First-principles data

| crystal | symmetry | method | net magnetic moment [μB/atom] |
|---|---|---|---|
| AgNiF4 | C2/m, monoclinic | r2SCAN+U | 0.17 |
| Hf2BeAl3 | R-3m, rhombohedral | r²SCAN | 0.00 |
| TlGdSe2 | R-3m, rhombohedral | r2SCAN+rVV10 | 0.00 |
| RaZrS3 | Pm-3m | r2SCAN+rVV10 | 0.00 |
| LiNiCrF6 | R3, rhombohedral | r²SCAN | 0.00 |
| ReCl4 | P-1, triclinic | r2SCAN+rVV10 | 0.00 |
| NbVNi2Sn2 | P63/mmc | r²SCAN | 0.35 |
| CaHgO2 | P6_3/mmc, hexagonal | r²SCAN | 0.00 |
| Mn4FeB2P | I4/mcm | r²SCAN | 1.45 |
| OsSBr7 | P1, triclinic | r2SCAN+rVV10 | 0.00 |
| Ra6Sb2Se3 | C2/m, monoclinic | r²SCAN | 0.00 |
| K2CuFeF6 | Fm-3m | r²SCAN | 0.00 |
| Gd2Hf3O9 | P1, triclinic | PBE | 0.00 |
| NiVF6 | R-3, rhombohedral | r2SCAN+rVV10 | 0.00 |
| Cd2SnGeAs4 | I-4, tetragonal | r2SCAN+rVV10 | 0.00 |
| Lu2TeO6 | P4_2/mnm, tetragonal | HSE06 | 0.00 |